Cs2LaBr5 (space group Pnma)
functional: HSEsol
ΔHf: -2.15 eV atom⁻¹

AlMgSc (space group Cmmm)
functional: r²SCAN
ΔHf: -0.26 eV atom⁻¹

CrFeAgF7 (space group Cmc21)
functional: r2SCAN+rVV10
ΔHf: -2.54 eV atom⁻¹

Co5O8P (space group I-4m2)
functional: r²SCAN
ΔHf: -1.41 eV atom⁻¹

Co2FeMnP4 (space group Pmc21)
functional: r²SCAN
ΔHf: -0.51 eV atom⁻¹

AuI (space group P42/ncm)
functional: HSE06
ΔHf: -0.15 eV atom⁻¹

Ni3FeSi2 (space group P-3m1)
functional: r²SCAN
ΔHf: -0.38 eV atom⁻¹

PtRu3Ta2Mg2 (space group P42/mcm)
functional: GGA-PBE
ΔHf: -0.49 eV atom⁻¹

Cu4TlBr5 (space group I-4)
functional: r2SCAN+rVV10
ΔHf: -0.39 eV atom⁻¹

LaSiPS2 (space group Cc)
functional: r²SCAN
ΔHf: -1.37 eV atom⁻¹

HgRbCs2F5 (space group P4mm)
functional: r²SCAN
ΔHf: -2.48 eV atom⁻¹

Co3LuSi2 (space group P6/mmm)
functional: GGA-PBE
ΔHf: -0.70 eV atom⁻¹